[DFT-HSE06] CsRbLi4F6 [Cmmm]: calculated smallest direct gap = 9.161 eV